| compound | symmetry | system | theory | formation energy from the elements [eV/atom] | measured |
|---|---|---|---|---|---|
| zinc blende GaAs | - | - | r²SCAN | -0.45 | formation enthalpy -71 kJ/mol (298 K) |
| RbLiTeS3O12 | P6_3, No. 173 | - | r²SCAN | -1.50 | - |
| Ge4Ir4Sb2S7 | Cmc2_1, No. 36 | - | PBEsol | -0.50 | - |
| Na2Li2CaP2 | R-3m, No. 166 | - | r²SCAN | -0.82 | - |
| PdZrSe2S2 | P-3m1, No. 164 | - | r2SCAN+rVV10 | -1.04 | - |
| MoRuGe | F-43m, No. 216 | - | vdW-DF-cx | -0.07 | - |
| LiSrAlSb2 | I-4m2, No. 119 | - | r2SCAN+rVV10 | -0.75 | - |
| Ti2B | Cmcm, No. 63 | - | r²SCAN | -0.53 | - |
| Ni3PtBe4 | Im-3m, No. 229 | - | r²SCAN | -0.53 | - |
| K3NaB3N3 | P3, No. 143 | - | r²SCAN | -0.78 | - |
| CuInSe2 | P3m1, No. 156 | treated as non-magnetic | r²SCAN | -0.45 | CuInSe2 (I-42d): formation enthalpy -200 kJ/mol, or -0.52 eV/atom |
| KCd(NO2)3 | R3, No. 146 | - | r²SCAN | -0.70 | - |
| CuHgSe2 | P-4m2, No. 115 | - | r²SCAN | -0.18 | - |
| K2H | P-3m1, No. 164 | - | r2SCAN+rVV10 | -0.13 | - |
| BeCN2 | P1, No. 1 | - | r2SCAN+rVV10 | -0.63 | - |
| RbNa2AgO2 | Pnnm, No. 58 | - | r²SCAN | -1.10 | - |